DFT results

ordered Mg<sub>2</sub>PtIn<sub>0.5</sub>Al<sub>0.5</sub> (No. 187) | DFT-PBEsol (remark: without LO-TO splitting) | highest-frequency Γ mode without LO–TO splitting: 309 cm^-1